DFT results

Calculations on MgCu₂Cl₄ (Aem2) (at 1.5 GPa) with DFT (PBEsol) yield an average electron effective mass of 0.34 m_e.
With TASK, we obtain for SnAsS₃ (C2/m) an average electron effective mass of 0.32 m_e.